| formula | symmetry | case | method | remark | result | experiment |
|---|---|---|---|---|---|---|
| TeMoO6 | P4/mmm, tetragonal | - | CHGNet 0.3.0 (machine-learned potential) | - | elastic stiffness c44 49.31 GPa; Hill-averaged Poisson ratio 0.264; vL (polycrystal) 7.946 km/s; transverse sound velocity vt of the polycrystalline aggregate 4.498 km/s; θD from elastic constants 614.9 K | - |
| MgSnSSe | R3m, rhombohedral | - | PET-OMAD-S (machine-learned potential) | - | elastic stiffness c44 40.66 GPa | - |
| BiSc2AlO6 | R3, rhombohedral | - | PET-OMat-S (machine-learned potential) | - | elastic stiffness c44 66.55 GPa; Hill-averaged Poisson ratio 0.318; vL (polycrystal) 6.564 km/s; transverse sound velocity vt of the polycrystalline aggregate 3.390 km/s; θD from elastic constants 490.6 K | - |
| Cs6OI4 | R-3c, rhombohedral | - | MACE-MPA-0 (machine-learned potential) | - | elastic stiffness c44 4.34 GPa; Hill-averaged Poisson ratio 0.272; vL (polycrystal) 2.049 km/s; transverse sound velocity vt of the polycrystalline aggregate 1.147 km/s; θD from elastic constants 102.2 K | - |
| chalcopyrite lithium indium ditelluride | I-42d, tetragonal | - | PET-OMat-S (machine-learned potential) | - | elastic stiffness c44 12.57 GPa; Hill-averaged Poisson ratio 0.327; vL (polycrystal) 2.742 km/s; transverse sound velocity vt of the polycrystalline aggregate 1.389 km/s; θD from elastic constants 142.9 K | - |
| Sc3GaN4 | P4/mmm | - | SevenNet-0 (machine-learned potential) | - | elastic stiffness c44 122.9 GPa; Hill-averaged Poisson ratio 0.267; vL (polycrystal) 8.945 km/s; transverse sound velocity vt of the polycrystalline aggregate 5.046 km/s; θD from elastic constants 750.5 K | - |
| TiNbMo2 | Fm-3m | - | PBE | - | elastic stiffness c44 29.45 GPa; Hill-averaged Poisson ratio 0.400; vL (polycrystal) 5.410 km/s; transverse sound velocity vt of the polycrystalline aggregate 2.205 km/s; θD from elastic constants 292.9 K | - |
| bcc molybdenum | - | - | LDA | - | elastic stiffness c44 108.8 GPa; Hill-averaged Poisson ratio 0.309; vL (polycrystal) 6.651 km/s; transverse sound velocity vt of the polycrystalline aggregate 3.498 km/s; θD from elastic constants 471.3 K | C44 111 GPa (single crystal, 298 K), Poisson's ratio 0.307, longitudinal speed of sound 6.29 km/s (293 K), transverse speed of sound 3350 m/s (bcc), Debye temperature 460 K (calorimetric, natural isotopic composition) |
| rock-salt HfN | Fm-3m | - | LDA | - | elastic stiffness c44 127.0 GPa; Hill-averaged Poisson ratio 0.258; vL (polycrystal) 6.134 km/s; transverse sound velocity vt of the polycrystalline aggregate 3.505 km/s; θD from elastic constants 519.7 K | C44 150 GPa (rock salt), Poisson's ratio 0.25 (cubic), Debye temperature 421 K (B1, calorimetric, computed per mole of metal atoms, not per mole of all atoms, low-temperature specific heat) |
| B2NP | P-6m2, hexagonal | - | LDA | doubtful | elastic stiffness c44 10.56 GPa; Hill-averaged Poisson ratio 0.286 | - |
| scandium mononitride (ScN) | P6_3mc, hexagonal | cell parameters taken from InN | PET-OMat-S (machine-learned potential) | - | elastic stiffness c44 59.85 GPa; Hill-averaged Poisson ratio 0.273; vL (polycrystal) 7.386 km/s; transverse sound velocity vt of the polycrystalline aggregate 4.126 km/s; θD from elastic constants 541.8 K | unstrained ScN (Fm-3m): Debye temperature 721 K |
| Cu3AgCl4 | P-43m, cubic | - | PBEsol | - | elastic stiffness c44 5.96 GPa; Hill-averaged Poisson ratio 0.453; vL (polycrystal) 3.727 km/s; transverse sound velocity vt of the polycrystalline aggregate 1.088 km/s; θD from elastic constants 135.9 K | - |
| ordered Sn0.5Ge0.5 | P6_3mc, hexagonal | - | GFN1-xTB (tight binding) | - | elastic stiffness c44 19.31 GPa; Hill-averaged Poisson ratio 0.336; empirically predicted hardness HV 3.617 GPa; vL (polycrystal) 4.155 km/s; transverse sound velocity vt of the polycrystalline aggregate 2.065 km/s; θD from elastic constants 226.4 K | - |
| ordered Ga0.5Al0.5Ru | Fm-3m, cubic | cell parameters taken from GaNi2Al | PBEsol | - | elastic stiffness c44 205.4 GPa; Hill-averaged Poisson ratio 0.309; vL (polycrystal) 7.505 km/s; transverse sound velocity vt of the polycrystalline aggregate 3.943 km/s; θD from elastic constants 577.2 K | - |
| Mn6IrPt | P-6m2, hexagonal | - | MACE-MPA-0 (machine-learned potential) | - | elastic stiffness c44 65.55 GPa; Hill-averaged Poisson ratio 0.143; vL (polycrystal) 4.333 km/s; transverse sound velocity vt of the polycrystalline aggregate 2.795 km/s; θD from elastic constants 397.7 K | - |
| VTaTiC3 | P3m1, trigonal | - | PET-OMat-S (machine-learned potential) | - | elastic stiffness c44 203.9 GPa; Hill-averaged Poisson ratio 0.225; vL (polycrystal) 7.795 km/s; transverse sound velocity vt of the polycrystalline aggregate 4.644 km/s; θD from elastic constants 706.5 K | - |